{"compound": "BaZrO3 in the perovskite structure with 1 Nb and 1 N substituting for Zr and O, respectively, per 8 f.u.", "system": "lowest arrangement found, stress-free, space group P4, pseudocubic axes a ≤ b ≤ c", "method": "PBEsol", "remark": "not checked against measurements; includes local shifts around the defects", "mean polar displacement of Zr along a [Å]": 0.000, "mean polar displacement of Zr along b [Å]": 0.000, "mean polar displacement of Zr along c [Å]": 0.026, "ionic polarization from formal charges [μC/cm²]": 6.0}